{"compound": "tetragonal LiUN2(001)", "space_group": "No. 141", "system": "film thickness 8.3 Å", "method": "PBEsol+SOC", "remark": "doubtful", "density of states within about 0.2 eV of the Fermi level [states/eV per atom]": 1.282, "largest spin moment on one atom [μB]": 0.690, "largest orbital moment on one atom, in size [μB]": 0.645}